r2SCAN on r2SCAN+rVV10 geometries predicts that Al on the Zr sublattice at the 180° domain boundary on (100) in polar orthorhombic ZrO2 (Pca2_1, No. 29) (tetragonal motif maintained across the boundary, polar layers not offset, defect with charge -1 at (0, 0, 0) in the paraelectric parent cell, 51 Å² of boundary per defect, boundary motion via O ions shifting inside their own cation tetrahedra) (remark: not checked against measurements; depends on the cell's width) has a domain-wall motion barrier without the defect, for the same wall area of 0.182 eV.